First-principles data

Task: estimate the HISS result for a Si dangling bond (backed by three Si) with N in place of the Si near the interface of SiO2 on Si0.75Ge0.25(001) strained to Si (0.8 Å deep in Si0.75Ge0.25, measured from interface 2) (remark: one site in one model; not checked against measurements).
Answer: passivation reaction energy (negative if exothermic) exchanging atoms with N2 molecules and Si (Fermi level at mid-gap of Si0.75Ge0.25) -0.08 eV